Calculated properties

H diffusion along the Σ11 (113)[1-10] symmetric tilt grain boundary in bcc Mo | r2SCAN (remark: this method missed its lab check) | [1-10] diffusion activation energy, migration plus any defect formation 0.31 eV | [33-2] diffusion activation energy, migration plus any defect formation 1.16 eV | minimum activation energy over directions, referenced to bulk diffusion 0.14 eV | ΔQ + E_seg for the direction of lowest activation energy, with ΔQ = Q_gb − Q_bulk -0.78 eV
H diffusion along the (20-21)[1-210] symmetric tilt grain boundary in hcp Ru | PBEsol (remark: the same calculation in r2SCAN missed its lab check) | [1-210] diffusion activation energy, migration plus any defect formation 0.10 eV | [10-1-4] diffusion activation energy, migration plus any defect formation 0.95 eV | minimum activation energy over directions, referenced to bulk diffusion -0.48 eV | ΔQ + E_seg for the direction of lowest activation energy, with ΔQ = Q_gb − Q_bulk -0.75 eV
Cu diffusion along the Σ7 (321)[-111] symmetric tilt grain boundary in fcc Rh | PBEsol (remark: the same calculation in r2SCAN missed its lab check) | [-111] diffusion activation energy, migration plus any defect formation 2.05 eV | [1-45] diffusion activation energy, migration plus any defect formation 2.05 eV
Co diffusion along the Σ19 (331)[1-10] symmetric tilt grain boundary in fcc Cu | RPBE (remark: the same calculation in r2SCAN missed its lab check) | [1-10] diffusion activation energy, migration plus any defect formation 1.08 eV | [11-6] diffusion activation energy, migration plus any defect formation 1.14 eV | minimum activation energy over directions, referenced to bulk diffusion -0.76 eV | ΔQ + E_seg for the direction of lowest activation energy, with ΔQ = Q_gb − Q_bulk -0.76 eV